DFT results

Formula & Space group & Functional & Shear modulus G [GPa] & Young's modulus of elasticity [GPa] \\
\hline
MgZnSb4 & P41 & r²SCAN & 18 & 47 \\
MgZr4N6 & C2/m & r²SCAN & 116 & 290 \\